Computed values

Within LAK on r²SCAN geometries, an O atom (neighbours Ga at 1.82 Å (which has 4 O), Zn at 1.86 Å (4 O), Zn at 1.99 Å (3 O); 2.78 Å from the defect) at interstitial H (charge -1; as H on metal; nearest metals Zn at 1.7 Å, Zn at 1.7 Å, Ga at 3.3 Å, Zn at 3.5 Å and In at 3.7 Å) in amorphous InGaZnO4 with a low mass density of 5.53 g cm⁻³ (remark: such values missed their lab check; a learned potential made the glass; usually not the lowest form at this charge) is found to have a NQCC C_Q for ¹⁷O of 4.24 MHz and an asymmetry η_Q of the quadrupole coupling tensor of 0.07.